Compound  Symmetry  System  Method  Remark  Result
cyclic CCCHCHCH adsorbed on Al-terminated Al₃Ta(110)  -  -  optB88-vdW//rev-vdW-DF2  the same calculation in rev-vdW-DF2 missed its lab check  formation energy with CH₄(g) and H₂(g) as reference states 6.20 eV
CH3NH adsorbed on Si-terminated Mo3Si(110)  -  -  optB88-vdW//rev-vdW-DF2  the same calculation in rev-vdW-DF2 missed its lab check  formation energy w.r.t. CH₄(g) + NH₃(g) + H₂(g) -0.06 eV
CH₃CHC(CH)CHCHCH surface species on a CoSi₂(111) slab with silicon termination  -  -  optB88-vdW//rev-vdW-DF2  the same calculation in rev-vdW-DF2 missed its lab check  formation energy with CH₄(g) and H₂(g) as reference states 6.80 eV
an O vacancy near the interface of HfO2/SiO2 on Si(001)  -  2.2 Å into the amorphous SiO2 from interface 1, the upper (001) face of Si against SiO2, at a site bonded to 2 Si, Fermi level at the VBM of Si, against O2 molecules  hybrid DFT (HSE06)  one site in one model; not converged with the cell's size; not checked against measurements  formation energy of the defect with charge q = +2 7.30 eV; formation energy of the defect with charge q = +1 6.42 eV
Ni(111) with adsorbed CCHCCHCO  -  -  optB88-vdW//rev-vdW-DF2  the same calculation in rev-vdW-DF2 missed its lab check  formation energy w.r.t. CH₄(g) + H₂O(g) + H₂(g) 6.39 eV
interstitial N₂ in low-density a-InGaZnO₄ (5.24 g/cm³)  -  cavity-adjacent position occupied in the 0 charge state by molecular N₂, both N atoms uncoordinated by metal, ε_F at the CBM, chemical potential taken from N₂ gas  HSE06 (relaxed in HSE06)  a learned potential made the glass; not checked against measurements; without dispersion; one site in one model  formation energy at charge 0 0.07 eV
near-interface H interstitial in Al₂O₃/Si(001)  -  1.5 Å into the amorphous Al2O3 from interface 2, the lower (001) face of Si against Al2O3, bonded to 1 O at charge +1, bonded to 1 Si at charge -1, Fermi level at the VBM of Si, against H2 molecules  hybrid DFT (HSE06)  one site in one model; not checked against measurements  formation energy of the defect with charge q = +1 -0.59 eV
CH3NC(CH3)NC adsorbed on Rh(111)  -  -  RPBE//rev-vdW-DF2  the same calculation in rev-vdW-DF2 missed its lab check  formation energy w.r.t. CH₄(g) + NH₃(g) + H₂(g) 5.82 eV
peroxo species hosting self-trapped holes (charge state +2) in amorphous In-Ga-Zn-O (cation composition 1:2:1)  -  on atoms within a few Å of an O site at the top of the valence band, originally bonded to Ga at 1.78 Å, Zn at 1.96 Å, In at 2.02 Å, Fermi level at the conduction band minimum, against the perfect film  DFT (r2SCAN)  a learned potential made the glass; not checked against measurements, and a related check on crystals missed; one site in one model; includes a lasting rearrangement of the glass  formation energy at charge +2 2.79 eV
CH₂CCCHCHCHCC on Al/Ir-terminated IrAl(110)  -  -  rev-vdW-DF2  this method missed its lab check  formation energy with CH₄(g) and H₂(g) as reference states 9.82 eV
CHOH adsorbed on the Mo(110) surface with 2.3 preadsorbed Cp ligands per nm²  -  supercell area of 1.75 nm²  rev-vdW-DF2  this method missed its lab check on clean surfaces  formation energy w.r.t. CH₄(g) + H₂O(g) + H₂(g) 0.94 eV
TaC (tantalum carbide)  No. 225  neutral Ta vacancy, rich limits from the elemental reference phases or the onset of spontaneous vacancy formation, neglecting secondary compound phases  DFT (r2SCAN)  not checked against measurements  formation energy in the Ta-rich limit 2.62 eV; formation energy in the C-rich limit 1.99 eV